DFT results

## Cd3HgSeTe3 [Cm]
r2SCAN results
CBM effective mass: 0.05 m₀

## SnPtSe4 [C2/m], sheet, 1 layer
optB88-vdW results
remark: doubtful
CBM effective mass: 0.77 m₀

## Ga2TeS [P2/m]
SCAN results
CBM effective mass: 0.22 m₀

## Ba₃Sc₂Bi₄ [#12]
PBEsol results
remark: doubtful: the gap is so narrow that the bands may be inverted
CBM effective mass: 1.09 m₀

## Cs2KInF4 [Cm]
PBEsol results
CBM effective mass: 0.70 m₀

## Lu₄SnGeTe₂ [#82]
OFR2 results
remark: doubtful
CBM effective mass: 0.87 m₀

## CdPb3Ta4O14 [R-3m]
PBEsol results
CBM effective mass: 0.97 m₀

## ordered Ga₀.₈Al₀.₂Sb [#82]
WC results
CBM effective mass: 0.02 m₀

## Li₂ThBr₆ [#162]
LDA (VWN) results
remark: doubtful
CBM effective mass: 6.43 m₀

## ScPbIO6 [P312]
mBEEF results
CBM effective mass: 0.77 m₀

## CuAuB₂S₄ [#1]
LDA results
remark: doubtful
CBM effective mass: 0.75 m₀

## WTe₂ [#187], freestanding sheet, 3L
vdW-DF-cx results
remark: doubtful
CBM effective mass: 0.53 m₀

## BaSr₇Pb₂Te₁₀ [#38]
PBEsol results
CBM effective mass: 0.18 m₀

## Cd₄HgS₄Se [#44]
r2SCAN results
CBM effective mass: 0.11 m₀

## Mg2MnI6 [P-31m]
HISS results
CBM effective mass: 0.64 m₀

## Ag2HgGeSe2Te2 [Fmm2]
HSE06 results
remark: doubtful: the gap is so narrow that the bands may be inverted
CBM effective mass: 0.05 m₀

## SrScAgSe₃ [#63]
r2SCAN results
CBM effective mass: 0.79 m₀

## Ag₄MoWO₈ [#216]
r2SCAN results
CBM effective mass: 0.71 m₀

## KH₂MnPO₅ [#31]
LDA+U results
remark: not the ground state
CBM effective mass: 0.47 m₀

## Ba₂Sr₂S₃O [#139]
PBEsol results
CBM effective mass: 0.44 m₀

## TlInCl₆ [#5]
r2SCAN+D3(BJ) results
CBM effective mass: 0.84 m₀

## Rb2PdBr2ClI [Amm2]
r2SCAN results
CBM effective mass: 0.89 m₀

## wurtz-stannite Ag₂HgGeS₄
MS0 results
CBM effective mass: 0.12 m₀

## Cs₂VOF₅ [#107]
PBEsol results
remark: doubtful
CBM effective mass: 8.26 m₀